At the HSE03 level, an ordered Cd$_{0.5}$Zn$_{0.5}$O(010) slab (#31) (18.3-Å-thick slab) shows an ionization potential of 6.10 eV. At the revPBE level, ordered Ga$_{0.25}$Sc$_{0.75}$N (#8) shows a calculated band gap of 1.41 eV. At the PBEsol level, a chalcopyrite copper aluminum diselenide(110) slab (3.9-Å-thick slab) shows a mean distance to the nearest neighbour of 2.342 Å, a distance between the film's outermost nuclei of 2.840 Å and a shortest distance between two atoms of 2.317 Å. According to PBE, a substitutional N impurity at the S site (next to 3 Cd and 1 Zn) in ordered Cd$_{0.5}$Zn$_{0.5}$S (#156) (x_N = 5.56%) has a lattice constant a of 3.972 Å, a lattice constant c of 6.590 Å, a mean distance from the doped site to its 4 nearest neighbours of 2.136 Å and a change in volume per atom of -2.570 %. At the PET-OMat-S (machine-learned potential) level, a copper indium sulfide(11-20) slab (#156) (5.9-Å-thick slab) shows a surface energy of 0.32 J/m2. At the PBEsol level, Cu2TlSe2 (I4/mmm) shows a density of states within about 0.2 eV of the Fermi level of 0.450 states/eV per atom. According to r2SCAN+rVV10, an ultrathin sheet of platinum disulfide (#164) (layer count 4) has a hole mass (harmonic mean over directions) of 5.080 m_e. According to r2SCAN, a lutetium nickel borocarbide(100) slab (#139) (5.1-Å-thick slab) has a work function of 4.22 eV.